First-principles data

Ga4SeS3 in P3m1, +0.5% biaxial strain in the (0001) plane
functional: PBE+D3(BJ)
electron effective mass m*: 0.18 m_e

GaN2Y in P3m1, #156
functional: PET-OMat-S (machine-learned potential)
remark: without LO-TO splitting
highest phonon wavenumber at q = 0 (without LO–TO splitting): 601 1/cm

CrMo2N4V in P-6m2, #187, +5.4% shear strain between [11-20] and [0001]
functional: PBE
electronic density of states near the Fermi level (within about 0.2 eV): 0.473 states/eV per atom

AlInO3 in R3c, #161, +2.25% biaxial strain in the (0001) plane, other dimensions held
functional: PBEsol
lowest zone-centre optic mode frequency (negative when imaginary): 138.3 1/cm